Computed values

AgPt2Ir [Pmmm, no. 47] by vdW-DF-cx -> transverse speed of sound in a polycrystal 2.081 km/s, elastic Debye temperature 280.6 K